Calculations on LiOH (P4/nmm) with r²SCAN yield a hole mass in the heaviest direction of 4.33 mₑ, a holes' distance to the next band at their edge of 0.00 eV, an electrons' least distance to the next band, among the states near their edge of 2.42 eV, a holes' least distance to the next band, among the states near their edge of 0.00 eV and a mean hole mass within the layers in r2SCAN of 3.20 mₑ.
Calculations on CaLiAs (Pnma) with r²SCAN yield a hole mass in the heaviest direction of 0.84 mₑ, a holes' distance to the next band at their edge of 0.08 eV, an electrons' least distance to the next band, among the states near their edge of 0.00 eV, a holes' least distance to the next band, among the states near their edge of 0.02 eV and a mean mass of the heavier carrier of 0.63 mₑ.